* bare Pt(111), HfCl4 adsorbed on a full inhibitor layer of acetylacetone (enol) (bound by Hacac → C5H7O2* + ½ H2; 2.4 per nm²), 1.67 nm² cell: r2SCAN+rVV10 d_min(Cl_molecule–Pt_surface) 2.65 Å, shortest distance from the molecule's Hf to an inhibitor's O 2.12 Å, vertical distance of the precursor's Hf above the undisturbed layer's highest heavy atom 0.9 Å, net Bader charge on the adsorbed molecule -0.02 e
* freestanding nanosheet of polar Pmn2_1-phase HfO2 with (110) faces and 5 cation layers, indexed with a = 3.4 Å, b = 5.1 Å, c = 3.8 Å, coverage of 4 H2O per 47 Å² on each surface: PBEsol on r2SCAN+rVV10 geometries (remark: not checked against measurements; sensitive to the arrangement of H) magnitude of the vacuum-level offset between the two faces 0.01 eV
* SnCl4 adsorbed on bare Si(100), with buckled dimers (p(2×2)), coverage 0.85 per nm², intact: RPBE-D3//r2SCAN+rVV10 (remark: the same calculation in r2SCAN+rVV10 missed its lab check; partly dissociated, with a bond stretched by over 18%; at best metastable, as a reacted form is lower in r2SCAN+rVV10) adsorption energy, negative when adsorption is favourable -3.88 eV
* Zn diffusion in the Σ9 symmetric tilt grain boundary of fcc Al with (221) boundary plane and [1-10] tilt axis: RPBE (remark: the same calculation in r2SCAN missed its lab check) energy of the segregated solute minus that at its most stable site in bulk Al -0.12 eV
* clean W(110), reaction HfCp(NMe2)3 → Hf(C5H5)(NMe2)2* + NMe2* (HfCp(NMe2)3 = (cyclopentadienyl)tris(dimethylamido)hafnium) at a full inhibitor layer of trimethylamine (bound by NMe3 → C3H8N* + ½ H2; 3.4 per nm²), less one molecule per cell,, supercell area 1.48 nm², p_gas = 10 Pa: transition-state theory on rev-vdW-DF2//r2SCAN+rVV10 (remark: not checked against measurements; from a constrained structure, not a true saddle; the inhibitors move aside, over an unknown barrier; with estimated vibrations) log10 of the forward rate constant from the adsorbed state (s⁻¹) at 250 °C -23.5
* gaseous MnCp(CO)2(PMe3): PBE0-D3(BJ) permanent dipole moment 4.18 D, energy of the highest-lying occupied molecular orbital -5.88 eV, calculated HOMO/LUMO gap, ΔEH-L 5.48 eV, zero point energy 573.8 kJ/mol, standard absolute molar entropy, 298 K 519 J/(mol K), harmonic IR peak position of the most intense band 1996 1/cm
* Mo(NH)Cl4* → Mo(NH)Cl3* + Cl* on the Mo/N-terminated β-Mo2N(001) surface: RPBE//rev-vdW-DF2 activation energy from the adsorbed reactant 0.20 eV
* gas-phase ion-pair formation e⁻ + ZrCpF3 → ZrCpF2⁺ + F⁻ + e⁻: B2GP-PLYP-D3(BJ)//ωB97X-D3(BJ) (remark: not checked against measurements) thermochemical threshold at 0 K 9.87 eV
* perovskite SrTiO3 with 4 Ba for Sr in 8 formula units, one quasi-random cell, (001) film clamped to the lattice of SrMoO3, space group Cc, pseudocubic axes a ≤ b, single domain at 0 K and fixed strain: DFT (PBEsol) (remark: the same calculation in r2SCAN+rVV10 missed its lab check; functionals disagree over twofold along one direction; for one orientation of the dopants; the cell is polar, so this may be a frozen ferroelectric's response; omits the quantum motion that keeps real SrTiO3 non-polar) average total (electronic + ionic) dielectric constant 134, static εr perpendicular to the film surface 224, zero-frequency relative permittivity along a 89.6, b-axis static dielectric constant 89.6, static dielectric constant along c 224
* single Pb atom inserted into an organosilicate glass network (SiCOH) with a 2:3 ratio of methyl groups to Si atoms, εF = Eg/2, referenced to the VBM: PBEsol on r2SCAN geometries (remark: not checked against measurements; the glass is a bond-switching model; a higher charge may be more stable) preferred charge state 1 e
* TiSi2 (titanium silicide) (No. 70), free-standing (001) slab, 1.07 nm thick,, slab of 5 atomic planes, indexed with a shortest and c longest: RPBE on rescaled r2SCAN geometries (remark: not checked against measurements) per-atom excess energy E_exc vs. bulk (0 K) 0.293 eV atom⁻¹, energy relative to bulk, normalised to the nominal surface area (T = 0 K) 1.75 J m⁻²
* Cl substituting for Al at the Σ3 (112)[1-10] symmetric tilt grain boundary in CsCl-type NiAl, substituting for Al 1.3 Å from the boundary plane, one solute atom per 0.80 nm²: r2SCAN meta-GGA (remark: not checked against measurements) segregation energy E_seg (zero: solute substituting in bulk NiAl, negative: bound) -0.75 eV
* slab model of the tetragonal HfO2 (101) surface (P42/nmc, free-standing, 6 cation layers), indexed with a = 3.6 Å, b = 3.6 Å, c = 5.2 Å, no adsorbates, Al-doped in the second cation layer, 2 Al on Hf sites and 1 O vacancy per 45 Å² cell: LDA on r2SCAN+rVV10 geometries (remark: the same calculation in r2SCAN+rVV10 missed its lab check; the doped film is only metastable; the doped film is only metastable with the dopants in the middle) dopant site energy relative to the mid-film position (negative = more stable) -0.481 eV per Al
* Si-Si cleavage by F⁻(aq) in SiGe modeled as the SiH2(OH)-Si(SiH3)2GeH3 cluster, 3 additional explicit H₂O, etchant at 1 mol L⁻¹, associative reaction path: ωB97M-V/SMD//B3LYP-D4 (remark: this method missed its lab check) Gibbs free energy of the reactant complex relative to the separated reactants at 25 °C 19.0 kJ/mol, ΔG‡(TS1) vs. separated reactants (Si–F formation, 25 °C) 33.5 kJ/mol, Gibbs free energy of the first intermediate (adduct) relative to the separated reactants at 25 °C 28.7 kJ/mol, Gibbs free energy of the second intermediate (bond cleaved, new group on the central atom) relative to the separated reactants at 25 °C 10.3 kJ/mol, TS3 free energy referenced to the free reactants (H transfer, 25 °C) 25.9 kJ/mol, product-complex free energy at 25 °C, referenced to the free reactants -50.7 kJ/mol
* β-Si3N4(0001) with 6.0 OH and 6.0 NH per nm², carrying the product of Ru(dmbd)(CO)3 → Ru(dmbd)(CO)2* + CO, reaction Ru(dmbd)(CO)2* + H2 → Ru(dmbd)(CO)(H2)* + CO, 1.50 nm² surface unit cell: r2SCAN+rVV10 (remark: the reference surface relaxed to a lower form; the slab has a lower form) d(Ru–H) of the new bond in the product 1.74 Å
* stack of MoS2, MoS2 and WS2 (bottom to top) in AbA BaB CbC stacking, bottom-up stacking notation, uppercase anions, strained into a commensurate 1×1 cell: rev-vdW-DF2 with spin-orbit coupling (remark: not checked against measurements) fraction of the CBM state localized on layer 2 from the bottom 53 %, fraction of the CBM state localized on layer 3 from the bottom 17 %
* Si dangling bond (backed by three O) with added NH2 near the interface of SiO2 on the polar faces of 4H-SiC, 4.6 Å from interface 1 on the amorphous SiO2 side, Si-face (0001) 4H-SiC/SiO2 interface: HSE06 hybrid DFT (remark: one site in one model; the site was built around H, so may be tight; a lower structure may be missing; not checked against measurements) NH2 binding energy (positive = bound) vs. the free radical, charge state 0 before and after 4.86 eV, binding energy (positive if bound) relative to a free NH2 radical (Fermi level at the VBM of 4H-SiC) 2.79 eV, binding energy (positive if bound) relative to a free NH2 radical (Fermi level at mid-gap of 4H-SiC) 4.36 eV, binding energy (positive if bound) relative to a free NH2 radical (Fermi level at the CBM of 4H-SiC) 4.83 eV
* α-cristobalite SiO2(101) with 4.9 F per nm², etch step (*O)2SiF2 + HF(g) → (*O)SiF3 + *OH (HF breaking the Si-O back bond; once the site has reacted with 1 HF), 1.63 nm² cell: transition-state theory on RPBE//r2SCAN+rVV10 (remark: r2SCAN+rVV10 missed its lab check on barriers) log10(r/s⁻¹) for barrier crossing per vacant site from the gas at 1 Torr and 25 °C -18.9, log10(r/s⁻¹) for barrier crossing per vacant site from the gas at 1 Torr and 250 °C -9.9, log10(r/s⁻¹) for barrier crossing per vacant site from the gas at 1 Torr and 600 °C -5.0
* amorphous InGaZnO4 with 6.9 OH per nm², reaction HfCl4 → HfCl3* + Cl* at a full inhibitor layer of butanethiol (bound by BuSH + OH* → C4H9S* + H2O; 5.2 per nm²), less one molecule per cell,, 1.16 nm² cell, gas at 10 Pa: transition-state theory on optB88-vdW//r2SCAN+rVV10 (remark: not checked against measurements; from a constrained structure, not a true saddle; one patch of a glass that a learned potential made; the slab has a lower form; the top may be a constrained point on the way into the layer; with estimated vibrations) log10 of the net turnover frequency in s⁻¹ at 150 °C, neglecting competing reactions 3.2, log10 of the net turnover frequency in s⁻¹ at 250 °C, neglecting competing reactions 2.5, log10 of the net turnover frequency in s⁻¹ at 350 °C, neglecting competing reactions 1.1
* an O vacancy near the interface of SiO2 on GaN(1-100), 3.5 Å into the amorphous SiO2 from interface 2, at a site bonded to 2 Si: r2SCAN meta-GGA (remark: one site in one model; shallow levels aren't counted) lowest-energy charge state with the Fermi level at the GaN valence band edge 2 e, stable charge state at the CBM of GaN 0.00 e
* the reaction CO2* → CO* + O* on Si-terminated TaSi2(10-12): harmonic transition-state theory on rev-vdW-DF2 (remark: this method missed its lab check on barriers) base-10 logarithm of the reactive sticking coefficient at 300 °C -1.1
* LiNbO3 (lithium niobium oxide) (No. 161), structure type LiNbO3, tensile axis ∥ [0001], other σij = 0: r2SCAN meta-GGA (remark: on a k-mesh that may miss the band edges; past the first instability in r2SCAN) calculated band gap at 27.5% tensile strain 4.26 eV
* Fe (No. 229), vacancy-trapped hydrogen, ferromagnetic phase, 5 Fe in the first coordination shell of H: RPBE vacancy trapping energy of interstitial hydrogen neglecting zero-point energy (positive when trapping is favorable) 0.50 eV, vacancy trapping energy of interstitial hydrogen with zero-point correction (positive when trapping is favorable) 0.60 eV
* gaseous GeF4(NMe3): PBE0-D3(BJ) Ge-L bond length (L bound through F) 1.728 Å, Ge-L bond length (L bound through N) 2.131 Å, IAO partial charge of the central Ge atom 1.89 e, Bader charge of the central Ge atom 2.68 e